First-principles data

Calculations on Cu8ZnGe2 (Immm) with r²SCAN yield a Cu 3d partial density of states at the Fermi level per eV per Cu atom of 0.10, a Zn 3d partial density of states at the Fermi level per eV per Zn atom of 0.006, a Ge 4s partial density of states at the Fermi level per eV per Ge atom of 0.064 and a Ge 4p partial density of states at the Fermi level per eV per Ge atom of 0.49.
Calculations on Rb2KWCl8 (P-1) with r2SCAN+U+rVV10 shifted to the HSE06 gap yield a refractive index n (λ → ∞) of 1.91, an electronic contribution to the dielectric constant of 3.66, a refractive index n (λ = 589 nm) of 1.88, a long-wavelength birefringence of 0.157, a birefringence at 589 nm of 0.123 and an absorption threshold for vertical transitions at α = 1 μm⁻¹ of 1.54 eV.
With HSE, we obtain for Bi2MgO4 (C2/m) a calculated smallest direct gap of 3.74 eV, a bandgap calculated with spin–orbit coupling (SOC) of 3.15 eV and a calculated SOC-corrected minimum direct gap of 3.66 eV.
Calculations on TiP-type HfP with r²SCAN yield a bulk modulus K of 153 GPa.